Calculated properties

With PBEsol, we obtain for Ga₂Pd₂LaBa in P-3m1 a calculated VBM–CBM gap of 0.00 eV.